DFT results

Crystal	Symmetry	Method	Remark	Energy of formation [eV/atom]
InGaSe3	Cmc21	N12	doubtful: it includes the strain energy of another functional's geometry	-0.50